A surface Hf atom (bonded to 6 O, and to N of the adsorbate; 1.2 Å below the adsorbate-free surface's top heavy atom) beside reacted SiH2(NHtBu)2 (split into C4H12NSi (on Hf and O) and C4H10N (on Hf)) on clean monoclinic HfO<sub>2</sub>(-111) surface (coverage 0.76 per nm²) was studied in HSE06 ΔSCF on r2SCAN+rVV10 geometries (remark: its lab check passed, but had no case like this; other products may be lower; less sure for a transition metal in a compound), where its ΔBE(Hf 4f7/2) vs. the substrate peak equals -0.45 eV.